| Formula | Space group | System | Theory | Remark | Result |
|---|---|---|---|---|---|
| 4H-silicon carbide | - | V_C-Si_C pair, 4H polytype, charge +1, spin 1/2, on the quasi-cubic site of C and the quasi-cubic site of C, about C1 symmetry, nucleus: C with 4 Si at 1.86 to 1.91 Å, 4.96 Å from the atom with the most spin | PBEsol on HSE06 geometries | - | ¹³C Fermi contact term a 26.1 MHz; ¹³C anisotropic hyperfine parameter b (A∥ = a + 2b) 4.25 MHz; spin-up minus spin-down electron count in the atom's Voronoi cell 0.043 electrons |
| HfO2 | Pca21 | C on O's site, charge +3, spin 1/2, on the O site with 4 Hf at a mean 2.18 Å, about C1 symmetry, nucleus: C with 2 O at 1.39 Å and 3 Hf at 2.25 to 2.74 Å, part of the defect and with the most spin | DD-PBE0 on HSE06 geometries | the electron may be partly the host's own | ¹³C Fermi contact term a 77.3 MHz; ¹³C anisotropic hyperfine parameter b (A∥ = a + 2b) 64.5 MHz; spin-up minus spin-down electron count in the atom's Voronoi cell 0.573 electrons |
| alpha-Al2O3 | R-3c | C on Al's site next to a vacancy of Al, charge -1, spin 1/2, about C1 symmetry, nucleus: C with 3 O at 1.28 to 1.29 Å, part of the defect, 2.88 Å from the atom with the most spin | DD-PBE0 on HSE06 geometries | - | ¹³C Fermi contact term a 0.03 MHz; ¹³C anisotropic hyperfine parameter b (A∥ = a + 2b) 0.73 MHz; spin-up minus spin-down electron count in the atom's Voronoi cell 0.000 electrons |
| beta-Si3N4 | P63/m | C on Si's site next to C on Si's site, charge -1, spin 1/2, about C1 symmetry, nucleus: C with 3 N at 1.45 to 1.47 Å, part of the defect and with the most spin | PBEsol on HSE06 geometries | this charge is never the stable one | ¹³C Fermi contact term a 196 MHz; ¹³C anisotropic hyperfine parameter b (A∥ = a + 2b) 63.5 MHz; spin-up minus spin-down electron count in the atom's Voronoi cell 0.560 electrons |
| carbon (C) | Fd-3m, no. 227 | Cu_C defect, charge +1, spin 1, about C3v symmetry, nucleus: C with 4 C at 1.52 to 1.55 Å and 1 Cu at 2.48 Å, 2.48 Å from the atom with the most spin, mean of 3 alike | PBEsol on HSE06 geometries | - | ¹³C Fermi contact term a -4.63 MHz; ¹³C anisotropic hyperfine parameter b (A∥ = a + 2b) 0.83 MHz; spin-up minus spin-down electron count in the atom's Voronoi cell 0.005 electrons |
| alpha-quartz silica | - | Ge_Si-C_Si pair, charge -1, spin 1/2, about C1 symmetry, nucleus: C with 4 O at 1.32 to 1.42 Å, part of the defect, 2.9 Å from the atom with the most spin | HSE06 hybrid DFT | this charge is never the stable one | ¹³C Fermi contact term a -7.62 MHz; ¹³C anisotropic hyperfine parameter b (A∥ = a + 2b) 1.44 MHz; spin-up minus spin-down electron count in the atom's Voronoi cell 0.004 electrons; net s-electron spin within the atom's projector augmented-wave sphere -0.001 electrons |
| wurtzite zinc oxide | - | C_O defect, charge -1, spin 1/2, about C1 symmetry, nucleus: C with 4 Zn at 1.95 to 1.97 Å, part of the defect and with the most spin | DD-PBE0 on HSE06 geometries | - | ¹³C Fermi contact term a 38.3 MHz; ¹³C anisotropic hyperfine parameter b (A∥ = a + 2b) 54.2 MHz; spin-up minus spin-down electron count in the atom's Voronoi cell 0.623 electrons |
| zinc-blende SiGe | F-43m | C on Si's site next to interstitial H, an ordered alloy, charge 0, spin 1/2, about C3v symmetry, nucleus: C with 1 H at 1.11 Å and 3 Ge at 2.05 Å, part of the defect, 3.27 Å from the atom with the most spin | PBEsol on HSE06 geometries | - | ¹³C Fermi contact term a 104 MHz; ¹³C anisotropic hyperfine parameter b (A∥ = a + 2b) 3.80 MHz; spin-up minus spin-down electron count in the atom's Voronoi cell 0.047 electrons |
| monoclinic zirconia | P2_1/c, no. 14 | C_i defect, charge -1, spin 1/2, about C1 symmetry, nucleus: C with 1 O at 1.40 Å and 3 Zr at 2.19 to 2.47 Å, part of the defect and with the most spin | DD-PBE0 on HSE06 geometries | this charge is never the stable one | ¹³C Fermi contact term a 32.4 MHz; ¹³C anisotropic hyperfine parameter b (A∥ = a + 2b) 52.6 MHz; spin-up minus spin-down electron count in the atom's Voronoi cell 0.558 electrons |
| diamond cubic silicon | Fd-3m, no. 227 | C_i-Sb_Si pair, charge +2, spin 1/2, about Cs symmetry, nucleus: C with 3 Si at 1.77 to 1.85 Å, part of the defect and with the most spin | r2SCAN on HSE06 geometries | in a test radical the isotropic part was over 25% off the all-electron value | ¹³C Fermi contact term a 83.7 MHz; ¹³C anisotropic hyperfine parameter b (A∥ = a + 2b) 43.8 MHz |
| rocksalt magnesium oxide | - | C_O defect, charge -1, spin 1/2, about D3d symmetry, nucleus: C with 6 Mg at 2.11 Å, part of the defect and with the most spin | HSE06 hybrid DFT | - | ¹³C Fermi contact term a 13.4 MHz; ¹³C anisotropic hyperfine parameter b (A∥ = a + 2b) 61.1 MHz; spin-up minus spin-down electron count in the atom's Voronoi cell 0.697 electrons; net s-electron spin within the atom's projector augmented-wave sphere 0.014 electrons; p contribution to the site's PAW-sphere spin magnetisation 0.348 electrons |